Computed values

Compound & Symmetry & Method & Minimum tantalum–oxygen bond distance d$_{min}$ [Å] & Minimum rhodium–oxygen bond distance d$_{min}$ [Å] & Minimum strontium–oxygen bond distance d$_{min}$ [Å] \\
\hline
Sr4RhTaO8 & Cmmm & DFT (r2SCAN) & 1.94 & 2.00 & 2.39 \\